Simulation summary

crystal; symmetry; system; functional; volume [Å³ per atom]
rhombohedral ScInAl2N4; R3m; +0.5% (0001) biaxial strain; DFT-r2SCAN; 10.2